* AgCd2GaTe4 [I-42m], +0.5% biaxial strain in the (001) plane: r2SCAN volume 33.1 Å³ per atom
* α-Sr2VO4 [I4/mmm]: AM05 net moment 0.12 μB per atom
* Ba1 Bi2 O4 [C2/m]: B1WC calculated smallest direct gap 3.760 eV
* RbKAu4P2 [I-4]: PBEsol bulk modulus 34 GPa
* Pb2Ge3 [C2/m]: PET-OMAD-S (machine-learned potential) (remark: metallic, and in good metals electrons carry most of the heat; the lattice part leaves out scattering by electrons, so may be too high) lowest optical phonon at the zone centre (negative if imaginary) 29.61 cm⁻¹, mean lattice thermal conductivity at 300 K 2.482 W/(m K), mean lattice thermal conductivity at 300 K with a single isotope of each element 2.504 W/(m K)
* Mg2 Si2 Y1 [P4/mmm], +1.6% biaxial strain in the (001) plane: r2SCAN lowest optical phonon at the zone centre (negative if imaginary) 135.5 cm⁻¹
* Si13 Sn1 [R3m]: PBEsol elastic constant C44 47.35 GPa, Poisson's ratio (Hill average) 0.257, Vickers hardness (empirical estimate) 7.594 GPa, longitudinal speed of sound in a polycrystal 7.489 km/s, transverse speed of sound in a polycrystal 4.281 km/s, elastic Debye temperature 514.0 K
* Fe5 Mo1 [C2/m]: PBEsol energy of formation 0.04 eV per atom